First-principles data

| Crystal | Theory | r(Zr–F) of the reacting bond in the first reactant [Å] | Mayer bond order in reactant 1 of the Zr–F bond involved in the reaction | Hirshfeld stockholder charge of the first reactant's zirconium atom [e] | Reacting Si-H bond distance in reactant 2 [Å] | Mayer bond order of the second reactant's reacting silicon–hydrogen bond | Hirshfeld charge on Si in the second reactant [e] |
|---|---|---|---|---|---|---|---|
| the gas-phase ligand exchange ZrF4 + SiH(CH3)3 → ZrHF3 + SiF(CH3)3 | ωB97X-D3(BJ) | 1.90 | 0.92 | 1.06 | 1.49 | 0.94 | 0.36 |